Computed values

compound, symmetry, theory, result
ordered Mg0.8Cd0.2Te, P21, r2SCAN+rVV10, cell volume per atom 33.6 Å³/atom
W2B3, Pnma, r2SCAN meta-GGA, heat of formation -0.36 eV per atom